RbNaTa2O6 (Amm2) by HSE → calculated band-gap energy 3.66 eV